Computed values

| Compound | Symmetry | Case | Method | Remark | Electron effective mass m* [m_e] |
|---|---|---|---|---|---|
| C6H6BFO2 | P21/c | +1% biaxial strain in the (010) plane | HSE06+D3 | - | 2.78 |
| C₁₃H₁₀N₄Te₅ | C2 | +1.5% biaxial strain in the (010) plane | rVV10 | doubtful | 3.73 |